Calculated properties

Calculations on CH8N4O4S [P-1, triclinic] with MACE-MPA-0+D3(BJ) (machine-learned potential) yield a volume of 9.6 Å³/atom.